DFT results

- K3La2Ta3O12 (space group P1): r2SCAN density 6.42 g/cm³, cohesive energy 6.50 eV/atom
- orthorhombic Na₃FeP₂ (space group Ibam): r2SCAN density 2.44 g/cm³, cohesive energy 2.91 eV/atom
- YPtBi (space group F-43m): r2SCAN density 10.87 g/cm³, energy above competing phases -173 meV/atom, cohesive energy 5.20 eV/atom, states at Fermi level 0.01 per eV per atom
- EuFe2P2 (space group I4/mmm): PBE density 7.07 g/cm³, energy above competing phases -125 meV/atom, cohesive energy 4.67 eV/atom, states at Fermi level 0.68 per eV per atom
- tetragonal calcium thioaluminate (space group I-4): r2SCAN density 2.27 g/cm³
- spinel monocalcium ferrite: r2SCAN+U density 4.20 g/cm³, energy above competing phases 84 meV/atom [expt.: CaFe2O4 (Pnma): density = 4.68 g/cm³]
- Cs2ReCl6 (space group Fm-3m): PBE density 3.68 g/cm³, energy above competing phases -112 meV/atom, cohesive energy 3.38 eV/atom
- orthorhombic K₂Pb₂TeSe₂ (space group I2₁2₁2₁): r2SCAN+rVV10 density 5.54 g/cm³, cohesive energy 3.14 eV/atom
- CsKPd2F6 (space group Fm-3m): r2SCAN density 5.14 g/cm³, cohesive energy 3.63 eV/atom
- KMgP (space group P63/mmc): LAK density 1.92 g/cm³
- NaZnH3 (space group Pm-3m): PBE density 3.04 g/cm³, energy above competing phases 101 meV/atom, cohesive energy 1.81 eV/atom, states at Fermi level 0.07 per eV per atom
- monoclinic K₃LuF₆ (space group P2₁/c): r2SCAN density 3.72 g/cm³, energy above competing phases 12 meV/atom, cohesive energy 4.78 eV/atom